[r²SCAN] Zr4C2SbTe [P-6m2]: mean Bader charge (Zr) = 1.68 e, mean Bader charge (C) = -2.22 e, mean Bader charge (Sb) = -1.13 e, mean Bader charge (Te) = -1.15 e
[r²SCAN] Ti₃MoIn₂ [Cmmm] (remark: metallic, and in good metals electrons carry most of the heat): bulk over shear modulus = 2.17, longitudinal sound speed = 5.31 km/s, transverse sound speed = 2.84 km/s, mean sound speed = 3.17 km/s, Debye temperature = 362 K, minimum lattice thermal conductivity = 0.90 W/(m K)
[r²SCAN] AgCrTiS₄ [I2₁2₁2₁]: elastic constant (C11) = 124 GPa, elastic constant (C12) = 58.7 GPa, elastic constant (C13) = 69.4 GPa, elastic constant (C22) = 128 GPa, elastic constant (C23) = 74.7 GPa, elastic constant (C33) = 108 GPa
[r²SCAN] Li₃Ca₂NbO₆ [C2/m]: electron mass (at 18° from a) = 2.0 m_e, electron mass (at 18° from the normal to the ab plane) = 2.4 m_e, electron mass (along b) = 4.8 m_e